1. ordered Ta0.5Nb0.5S2, two-dimensional (2D) nanosheet: optB88-vdW work function 6.3 eV
2. WGeSi (P4/mmm), (110) surface plane, 4.6 Å slab: DFT (PBEsol) work function 4.7 eV
3. WIrO4 (Cmmm), (100) surface, 9.9 Å film: BLYP work function 5.2 eV
4. lutetium indium nitride Lu2In3N5 (Immm), (001) surface plane, 8.3 Å slab: DFT (PBE) work function 4.7 eV
5. L12 Pt3Mn (Pm-3m), (111) surface plane, 6.7 Å slab: PW91 work function 5.3 eV
6. C11b tungsten disilicide, (001) surface plane, 11.8 Å slab: DFT (PBEsol) work function 4.5 eV; vs expt.: WSi2 (I4/mmm): work function 4.7 eV (approximate mid-value of reported values)
7. Ti2CN (C2/m), (010) surface plane, 6.0 Å slab: DFT (r2SCAN) work function 3.6 eV
8. rhodium nickel arsenide RhNiAs (P4/nmm), (100) surface plane, 7.1 Å slab: DFT (LDA) work function 4.8 eV
9. WMo6 intermetallic (C2/m), (110) surface plane, 13.0 Å slab: DFT (PBE) work function 4.3 eV
10. beryllium osmium silicide BeOs2Si, (110)-cut slab, thickness ≈ 8 Å, indices referred to the ordered cell: vdW-DF-cx work function 5.2 eV
11. CuZr2 intermetallic, (001)-cut slab, ~11 Å thick: DFT (PBEsol) work function 4.0 eV
12. 1T-chromium ditelluride, two-dimensional (2D) nanosheet, 2 monolayers: hybrid DFT (HSE06) (remark: doubtful: this k-mesh is coarse for a metal) work function 5.8 eV